Computed values

r²SCAN gives the (12-32) surface of Cs6Pd3C4 (space group R-3) a surface energy γ of 0.3 J/m². r²SCAN gives a (331)-oriented surface of BeO (beryllia) (space group Fm-3m) (remark: may be polar) a surface energy γ of 2.1 J/m². r²SCAN gives CoNb2OsSn2(103) surface (space group I-42d) a surface energy γ of 2.0 J/m². r²SCAN+rVV10 predicts that BaCs2(10-13) surface (space group P63/mmc) (remark: perhaps lowered by a distortion) has a surface energy γ of 0.1 J/m².